Simulation summary

r2SCAN meta-GGA predicts that orthorhombic Pt$_{2}$B (Pnma) has a principal EFG component V$_{zz}$ at the B site of -0.68 ×10²¹ V/m², an EFG asymmetry (B) of 0.54, a B NQCC (absolute value) of 0.668 MHz and a highest nuclear quadrupole resonance frequency of boron of 0.350 MHz.

r2SCAN meta-GGA predicts that hexagonal Sc$_{10}$PdAg$_{3}$ (P6$_{3}$/mmc) has a principal EFG component V$_{zz}$ at the Pd site of 22.0 ×10²¹ V/m², an EFG asymmetry (Pd) of 0.00, a Pd NQCC (absolute value) of 352 MHz, a highest nuclear quadrupole resonance frequency of palladium of 105 MHz, a principal EFG component V$_{zz}$ at the Ag site of -7.07 ×10²¹ V/m² and an EFG asymmetry (Ag) of 0.71.

r2SCAN meta-GGA predicts that Hf5Ga2Sb (I4/mcm) has a principal EFG component V$_{zz}$ at the Ga site of -4.70 ×10²¹ V/m², an EFG asymmetry (Ga) of 0.89, a Ga NQCC (absolute value) of 19.4 MHz, a highest nuclear quadrupole resonance frequency of gallium of 10.9 MHz, a principal EFG component V$_{zz}$ at the Sb site of 3.40 ×10²¹ V/m² and an EFG asymmetry (Sb) of 0.00.

r2SCAN meta-GGA predicts that Ti10GaSb6 (P-31m) has a principal EFG component V$_{zz}$ at the Ga site of -3.64 ×10²¹ V/m², an EFG asymmetry (Ga) of 0.00, a Ga NQCC (absolute value) of 15.1 MHz, a highest nuclear quadrupole resonance frequency of gallium of 7.53 MHz, a principal EFG component V$_{zz}$ at the Sb site of 9.34 ×10²¹ V/m² and an EFG asymmetry (Sb) of 0.75.

r2SCAN meta-GGA gives monoclinic Fe$_{2}$SbS$_{3}$ (Pm) a principal EFG component V$_{zz}$ at the Sb site of -29.8 ×10²¹ V/m², an EFG asymmetry (Sb) of 0.90, a Sb NQCC (absolute value) of 391 MHz and a highest nuclear quadrupole resonance frequency of antimony of 105 MHz.

r2SCAN+rVV10 predicts that C4H18Cl6Hg3N2O2S2 (P-1) has a principal EFG component V$_{zz}$ at the N site of 2.21 ×10²¹ V/m², an EFG asymmetry (N) of 0.35, a N NQCC (absolute value) of 1.09 MHz, a highest nuclear quadrupole resonance frequency of nitrogen of 0.915 MHz, a principal EFG component V$_{zz}$ at the O site of -13.6 ×10²¹ V/m² and an EFG asymmetry (O) of 0.80.

r2SCAN meta-GGA predicts that La2ScCu3Ge4 (P-4m2) has a principal EFG component V$_{zz}$ at the La site of 5.34 ×10²¹ V/m², an EFG asymmetry (La) of 0.78, a La NQCC (absolute value) of 26.6 MHz, a highest nuclear quadrupole resonance frequency of lanthanum of 5.34 MHz, a principal EFG component V$_{zz}$ at the Sc site of -0.70 ×10²¹ V/m² and an EFG asymmetry (Sc) of 0.00.

r2SCAN meta-GGA predicts that orthorhombic La$_{6}$In$_{5}$Sb (Immm) has a principal EFG component V$_{zz}$ at the Sb site of -7.87 ×10²¹ V/m², an EFG asymmetry (Sb) of 0.12, a Sb NQCC (absolute value) of 103 MHz and a highest nuclear quadrupole resonance frequency of antimony of 30.9 MHz.

r2SCAN meta-GGA gives D022 VPd$_{3}$ a principal EFG component V$_{zz}$ at the V site of -0.66 ×10²¹ V/m², an EFG asymmetry (V) of 0.88, a V NQCC (absolute value) of 0.836 MHz and a highest nuclear quadrupole resonance frequency of vanadium of 0.164 MHz.

r2SCAN meta-GGA predicts that YNb3Se6 (P63/mcm) has a principal EFG component V$_{zz}$ at the Y site of -7.82 ×10²¹ V/m², an EFG asymmetry (Y) of 0.00, a principal EFG component V$_{zz}$ at the Se site of -3.29 ×10²¹ V/m² and an EFG asymmetry (Se) of 0.92.

r2SCAN+U predicts that hexagonal MnInO$_{3}$ (P6$_{3}$cm) has a principal EFG component V$_{zz}$ at the Mn site of 4.91 ×10²¹ V/m², an EFG asymmetry (Mn) of 0.04, a Mn NQCC (absolute value) of 39.2 MHz and a highest nuclear quadrupole resonance frequency of manganese of 11.8 MHz.

r2SCAN+U gives monoclinic SrLaCuGaO$_{5}$ (Cc) a principal EFG component V$_{zz}$ at the Ga site of -9.62 ×10²¹ V/m², an EFG asymmetry (Ga) of 0.14, a Ga NQCC (absolute value) of 39.8 MHz and a highest nuclear quadrupole resonance frequency of gallium of 20.0 MHz.

r2SCAN+rVV10 predicts that triclinic C$_{22}$H$_{16}$Cl$_{4}$CuS$_{18}$ (P-1) has a principal EFG component V$_{zz}$ at the Cu site of -6.98 ×10²¹ V/m², an EFG asymmetry (Cu) of 0.05, a Cu NQCC (absolute value) of 37.1 MHz and a highest nuclear quadrupole resonance frequency of copper of 18.6 MHz.

r2SCAN+rVV10 gives tetragonal SrRhSi (P4/nmm) a principal EFG component V$_{zz}$ at the Sr site of -4.12 ×10²¹ V/m², an EFG asymmetry (Sr) of 0.00, a Sr NQCC (absolute value) of 30.4 MHz, a highest nuclear quadrupole resonance frequency of strontium of 5.07 MHz, a principal EFG component V$_{zz}$ at the Rh site of 1.05 ×10²¹ V/m² and an EFG asymmetry (Rh) of 0.00.

r2SCAN meta-GGA gives trigonal Zr$_{3}$C$_{2}$ (P-3m1) a principal EFG component V$_{zz}$ at the C site of 0.63 ×10²¹ V/m² and an EFG asymmetry (C) of 0.00.

r2SCAN+rVV10 gives trigonal PtSeS (P3m1) a principal EFG component V$_{zz}$ at the Se site of -8.72 ×10²¹ V/m², an EFG asymmetry (Se) of 0.00, a principal EFG component V$_{zz}$ at the S site of -5.36 ×10²¹ V/m², an EFG asymmetry (S) of 0.00, a S NQCC (absolute value) of 9.00 MHz and a highest nuclear quadrupole resonance frequency of sulfur of 4.50 MHz.

r2SCAN+rVV10 gives triclinic Ti$_{2}$F$_{13}$ (P-1) a principal EFG component V$_{zz}$ at the Ti site of 3.73 ×10²¹ V/m², an EFG asymmetry (Ti) of 0.52, a Ti NQCC (absolute value) of 22.3 MHz and a highest nuclear quadrupole resonance frequency of titanium of 4.65 MHz.

r2SCAN+U gives rhombohedral NaIn$_{2}$VF$_{6}$ (R-3m) a principal EFG component V$_{zz}$ at the Na site of -0.23 ×10²¹ V/m², an EFG asymmetry (Na) of 0.03, a Na NQCC (absolute value) of 0.586 MHz, a highest nuclear quadrupole resonance frequency of sodium of 0.293 MHz, a principal EFG component V$_{zz}$ at the In site of 0.27 ×10²¹ V/m² and an EFG asymmetry (In) of 0.07.

r2SCAN+U predicts that trigonal AcGeMoO$_{6}$ (P312) has a principal EFG component V$_{zz}$ at the Mo site of -16.0 ×10²¹ V/m², an EFG asymmetry (Mo) of 0.04, a Mo NQCC (absolute value) of 8.49 MHz, a highest nuclear quadrupole resonance frequency of molybdenum of 2.55 MHz, a principal EFG component V$_{zz}$ at the O site of 3.72 ×10²¹ V/m² and an EFG asymmetry (O) of 0.87.

r2SCAN meta-GGA predicts that tetragonal CaYON (P4/mmm) has a principal EFG component V$_{zz}$ at the O site of 0.87 ×10²¹ V/m², an EFG asymmetry (O) of 0.00, an O NQCC (absolute value) of 0.541 MHz, a highest nuclear quadrupole resonance frequency of oxygen of 0.162 MHz, a principal EFG component V$_{zz}$ at the N site of 0.57 ×10²¹ V/m² and an EFG asymmetry (N) of 0.00.

r2SCAN meta-GGA gives orthorhombic LiMnSnS$_{4}$ (Imma) a principal EFG component V$_{zz}$ at the Li site of 0.00 ×10²¹ V/m², a principal EFG component V$_{zz}$ at the Mn site of 0.82 ×10²¹ V/m², an EFG asymmetry (Mn) of 0.93, a Mn NQCC (absolute value) of 6.51 MHz, a highest nuclear quadrupole resonance frequency of manganese of 1.74 MHz and a principal EFG component V$_{zz}$ at the Sn site of 7.29 ×10²¹ V/m².

r2SCAN+U+rVV10 gives tetragonal Rb$_{4}$FeSbCl$_{12}$ (P4/mmm) a principal EFG component V$_{zz}$ at the Sb site of -0.47 ×10²¹ V/m², an EFG asymmetry (Sb) of 0.00, a Sb NQCC (absolute value) of 6.15 MHz and a highest nuclear quadrupole resonance frequency of antimony of 1.84 MHz.

r2SCAN meta-GGA gives tetragonal Sc$_{5}$CoCu$_{4}$ (P4/mmm) a principal EFG component V$_{zz}$ at the Co site of 0.33 ×10²¹ V/m², an EFG asymmetry (Co) of 0.00, a Co NQCC (absolute value) of 3.38 MHz and a highest nuclear quadrupole resonance frequency of cobalt of 0.724 MHz.

r2SCAN meta-GGA gives tetragonal Na$_{7}$O$_{2}$I$_{2}$Cl (I4/mmm) a principal EFG component V$_{zz}$ at the O site of -0.177 ×10²¹ V/m², an EFG asymmetry (O) of 0.00, an O NQCC (absolute value) of 0.109 MHz, a highest nuclear quadrupole resonance frequency of oxygen of 0.033 MHz, a principal EFG component V$_{zz}$ at the I site of 0.88 ×10²¹ V/m² and an EFG asymmetry (I) of 0.00.